First-principles data

## 4H-SiC, Cᵢ-Nᵢ, 4H polytype, charge 0, spin 1/2, about C1 symmetry, nucleus: Si with 4 C at 1.85 to 1.91 Å, 2.44 Å from the atom with the most spin, mean of 2 alike
DD-PBE0 on HSE06 geometries results
remark: this charge is never the stable one; the isotropic part lacks core polarization
²⁹Si isotropic hyperfine coupling constant: -43.7 MHz
²⁹Si anisotropic HFCC A_aniso (A∥ = A_iso + 2A_aniso): -3.62 MHz

## Mo [Im-3m], (123)[11-1] shear loading, all other σij = 0
r2SCAN results
true stress in shear at 21% strain: 17.5 GPa
true stress in shear at 24.5% strain: 18.1 GPa
true stress in shear at 26.2% strain: 18.0 GPa
true stress in shear at 28% strain: 17.3 GPa

## amorphous SiO₂ with 4.1 OH groups/nm², Si atom (in Cl2HOSi; bonded to O and 2 Cl, and to O of the surface) of the adsorbed product of the step O-SiCl3* + H2O → O-SiCl2(OH)* + HCl (earlier: SiCl4 binds at O-H and loses Cl as HCl), adsorbed at an areal density of 0.69/nm²
r2SCAN ΔSCF on r2SCAN+rVV10 geometries results
remark: its lab check passed, but had no case like this; one small patch, and a learned potential made the glass; the surface is metastable, as it has a lower form; the product may have lower forms
binding energy Eb of the silicon 2p3/2 level with respect to the vacuum level of the surface without adsorbates (calibrated to one measured line): 109.09 eV
Si 2p3/2 chemical shift referenced to the substrate's own Si 2p3/2 line: 0.23 eV
initial-state contribution to the Si 2p3/2 core-level shift relative to the substrate peak: 0.25 eV
relaxation contribution to the Si 2p3/2 chemical shift with respect to the substrate peak: -0.02 eV

## elementary step CH₃C(O)₂CHC(CH₂)O* + O* → CH₃C(O)₂CHC(CH)O* + OH* on Ru(10-11)
harmonic transition-state theory on rev-vdW-DF2 results
remark: this method missed its lab check on barriers; close to its periodic image, so may depend on the cell's size
log10 of the site-normalized forward rate constant in s⁻¹ at unit coverages, 200 °C: -2.6
log10 of the site-normalized forward rate constant in s⁻¹ at unit coverages, 300 °C: 0.1
log10 of the site-normalized forward rate constant in s⁻¹ at unit coverages, 400 °C: 2.0
log10 of the reverse rate constant in s⁻¹ at 300 °C, per site at unit coverages: 5.2

## amorphous Al₂O₃ with 7.2 OH/nm², reaction O-H* + InCp → O-In* + CpH (InCp = (cyclopentadienyl)indium), 1.11 nm² supercell, gas pressure 10 Pa
transition-state theory on r2SCAN+rVV10 results
remark: this method missed its lab check on sticking probabilities; one patch of a glass that a learned potential made; the adsorbed molecule has a nearly broken bond; the slab has a lower form
log10(r_net / s⁻¹) per site at 150 °C, competing reactions neglected: 2.6
log10(r_net / s⁻¹) per site at 250 °C, competing reactions neglected: 2.2
log10(r_net / s⁻¹) per site at 350 °C, competing reactions neglected: 1.9
log10(r_net / s⁻¹) per site at 450 °C, competing reactions neglected: 1.7

## Mn-substituted polar orthorhombic ZrO₂ with Mn on 6.25% of cation sites and 3.12% of the O sites vacant to compensate it, 0 GPa, Zr₃₀Mn₂O₆₂ quasirandom supercell, single configuration
HSE06 results
remark: not checked against measurements
Hill-averaged bulk modulus: 195 GPa
modulus of rigidity (Hill average): 94 GPa

## a 6-atom Pt cluster on Al(111), lowest flat-lying form
r2SCAN+rVV10 results
smallest Pt-Pt separation within the cluster: 2.75 Å
minimum distance to surface Al atoms: 2.38 Å
sum of the Hirshfeld spin moments of the cluster atoms: 0.0 μ_B
E_adh, frozen free-cluster reference (positive = bound): 22.46 eV

## [Ni(C₆H₅O₇)(OH)(H₂O)₂]2− in water, octahedral, triplet, ligand bound by 1 alcohol OH and 2 carboxyl O, protonated at coordinated alcohol O; ligand, in any protonation state: citrate
ωB97M-V/SMD//B3LYP-D4 with 12 explicit outer waters results
summed IAO partial charge of the outer waters: -0.64 e

## reaction Al(acac)(CH3)* → Al(acac)* + CH3* on Al-terminated θ-CuAl2(001) precovered with 10.9 O per nm², 1.46 nm² cell, acac: acetylacetonate
harmonic transition-state theory on RPBE//rev-vdW-DF2 results
remark: the surface itself rearranges; the layer rearranges into a lower form than its reference; the layer has a lower arrangement that the search missed; the barrier may be too high, as the path starts above the reactants' lowest state; counts from the reactant's rearranged layer; the top may be too high, as its layer is in a higher form than the reactant's; may include a further rebuilding of the surface; the path may rise further; only an estimate, as no saddle converged
log10 kf(200 °C) in s⁻¹: -23.1
log10 kf(300 °C) in s⁻¹: -17.3
log10 kf(400 °C) in s⁻¹: -13.3

## SiF₄ on clean AlN(10-10), 1.08 intact molecules per nm²
r2SCAN+rVV10 results
remark: at best metastable, as a reacted form is lower in r2SCAN+rVV10
surface distortion energy: 0.04 eV
E(adsorbate in adsorbed geometry) − E(relaxed free adsorbate): 0.08 eV
interaction energy (E_int) of the distorted fragments, adsorbate and surface: -0.88 eV
Ec^nl contribution to E_ads: -0.24 eV
ΔE_ZPE on adsorption: 0.02 eV
highest harmonic wavenumber of the adsorbate: 1065 cm-1

## unmodified β-Ga₂O₃(010) surface, ligand transfer O* + SF4 → O-SF3* + F*, which hands F to a top Ga atom (originally bonded to 3 O), surface area of 1.37 nm² per cell
r2SCAN+rVV10 results
remark: not checked against measurements; the surface is metastable, as it has a lower form
ΔE_rxn (separated reactants → product): -2.34 eV

## amorphous Si₃N₄ with surface densities of 4.3 NH₂ and 4.3 NH per nm², reaction Mo(CO)6 → MoC6O6(NH2)* (in which the surface's Si-N bond parts, with what it took from the surface in brackets) at a full inhibitor layer of acetylacetone (enol) (bound by Hacac + NH2* → C5H7O2* + NH3; 3.4 per nm²), 1.16 nm² supercell, gas pressure 10 Pa
transition-state theory on rev-vdW-DF2//r2SCAN+rVV10 results
remark: not checked against measurements; from a constrained structure, not a true saddle; its edge-sharing tetrahedra may be unusually reactive; one patch of a glass that a learned potential made; the slab has a lower form; with estimated vibrations
log k (base 10, k in s⁻¹) for the surface reaction from the adsorbed state at 250 °C: -30.5

## amorphous InGaZnO₄ generated with a cooling rate of 270 K/ps, O atom (bonded to 2 In and 1 Zn; 3.89 Å from the defect) at interstitial H (charge +1; as a hydroxyl; nearest metals Zn at 2.2 Å, Ga at 2.4 Å, Zn at 2.6 Å, Zn at 2.7 Å and In at 2.7 Å)
r2SCAN results
remark: not checked against measurements; a learned potential made the glass; without the cell's charged background, about 0.2 eV higher per unit of positive charge; with the core hole its sign may differ
initial-state O 1s core-level binding energy shift relative to the O average in the defect-free film: 0.00 eV
ΔEB(O 1s, initial state) with respect to the same site in the defect-free cell: 0.02 eV

## gas-phase reaction AsH2(NH2) → AsH + NH3
r2SCAN-D4//PBE0-D3(BJ) results
remark: not checked against measurements; the products need a change of spin
Δ‡H at 298 K (one step): 185.6 kJ/mol

## bixbyite In₂O₃, Zn(In) center, substitutional on Wyckoff letter d (multiplicity 24), surrounded by 6 oxygen atoms averaging 2.19 Å away
r2SCAN results
nearest-neighbour Zn–O distance, charge state -1: 2.08 Å
magnitude of the Zn displacement from its lattice site for defect charge -1: 0.02 Å

## pristine Cu(111), reaction Ru(EtCp)2 → C14H17Ru* + H* (by C-H scission; Ru(EtCp)2 = bis(ethylcyclopentadienyl)ruthenium) at a full inhibitor layer of butylphosphonic acid (bound by BuPO3H2 → PC4H10O3* + ½ H2; 5.4 per nm²), less one molecule per cell,, A = 1.48 nm² per cell
rev-vdW-DF2//r2SCAN+rVV10 results
remark: not checked against measurements; an unconfirmed saddle; the inhibitors move aside, over an unknown barrier; the reference layer relaxed to a lower form
apparent activation energy relative to the separated reactants: 2.55 eV
activation energy from the adsorbed state: 2.99 eV
increase in TS energy caused by the inhibitor, relative to the uninhibited surface, each at its best site: 2.21 eV